First-principles data

Compound  System  Method  Remark  Result
surface reaction Al(CH$_3$)$_2$_ads → Al(CH$_3$)_ads + CH$_3$_ads over Rh(100)  -  harmonic transition-state theory on optB88-vdW//rev-vdW-DF2  the same calculation in rev-vdW-DF2 missed its lab check on barriers; the saddle is mainly another motion than the bond's breaking  log10 k$_{fwd}$ (s⁻¹) at 200 °C 11.0; log10 k$_{fwd}$ (s⁻¹) at 300 °C 11.2; log10 k$_{fwd}$ (s⁻¹) at 400 °C 11.3; log10 of the backward rate constant in site⁻¹ s⁻¹ at 300 °C and unit coverages 4.8
HBr* → Br* + H* on Br-precovered Mo(321) (7.2 Br atoms/nm²)  1.11 nm² surface supercell  harmonic transition-state theory on optB88-vdW//rev-vdW-DF2  the same calculation in rev-vdW-DF2 missed its lab check on clean surfaces' barriers; the saddle is mainly another motion than the bond's breaking  log10 k$_{fwd}$ (s⁻¹) at 200 °C 11.8; log10 k$_{fwd}$ (s⁻¹) at 300 °C 12.0; log10 k$_{fwd}$ (s⁻¹) at 400 °C 12.2; log10 of the backward rate constant in site⁻¹ s⁻¹ at 300 °C and unit coverages -5.3
reaction Ir(EtCp)(cod)* + O* → Ir(cyclo[CCH2CH2CHCHCH2CH2CH])(EtCp)* + OH* on Ir(211) precovered with 7.7 O per nm²  1.82 nm² cell, cod: 1,5-cyclooctadiene  harmonic transition-state theory on optB88-vdW//rev-vdW-DF2  the same calculation in rev-vdW-DF2 missed its lab check on clean surfaces' barriers; may be too fast, as any rise to the separated fragments isn't counted  log10 k$_{fwd}$ (s⁻¹ per site, unit coverages) at 200 °C -2.1; log10 k$_{fwd}$ (s⁻¹ per site, unit coverages) at 300 °C 0.6; log10 k$_{fwd}$ (s⁻¹ per site, unit coverages) at 400 °C 2.5
the reaction Ru(cymene)(tmm)* → Ru(cyclo[C(C(CH3)2)CHCHC(CH3)CHCH])(tmm)* + H* on Ru(0001) precovered with 7.5 NH per nm²  1.59 nm² cell, cymene: p-cymene, tmm: trimethylenemethane  harmonic transition-state theory on r2SCAN+rVV10//rev-vdW-DF2  the same calculation in rev-vdW-DF2 missed its lab check on clean surfaces' barriers; the layer has a lower arrangement that the search missed; may be too fast, as any rise to the separated fragments isn't counted  log10 k$_{fwd}$ (s⁻¹) at 200 °C 6.6; log10 k$_{fwd}$ (s⁻¹) at 300 °C 7.5; log10 k$_{fwd}$ (s⁻¹) at 400 °C 8.2
reaction NH* + O* → OH* + N* on Al/Cu-terminated θ-CuAl2(101)  -  harmonic transition-state theory on r2SCAN+rVV10//rev-vdW-DF2  the same calculation in rev-vdW-DF2 missed its lab check on barriers  log10 k$_{fwd}$ (s⁻¹ per site, unit coverages) at 200 °C -1.3; log10 k$_{fwd}$ (s⁻¹ per site, unit coverages) at 300 °C 1.2; log10 k$_{fwd}$ (s⁻¹ per site, unit coverages) at 400 °C 3.0
surface decomposition of CH$_3$C(CH$_3$)NC(CH$_3$)NCH(CH$_2$)CH$_2$* to CH$_3$C(CH$_2$)NC(CH$_3$)NCH(CH$_2$)CH$_2$* + H* on the Al termination of NiAl(100)  -  harmonic transition-state theory on optB88-vdW//rev-vdW-DF2  the same calculation in rev-vdW-DF2 missed its lab check on barriers  log10 k$_{fwd}$ (s⁻¹) at 200 °C 1.7; log10 k$_{fwd}$ (s⁻¹) at 300 °C 3.8; log10 k$_{fwd}$ (s⁻¹) at 400 °C 5.2; log10 of the backward rate constant in site⁻¹ s⁻¹ at 300 °C and unit coverages -0.6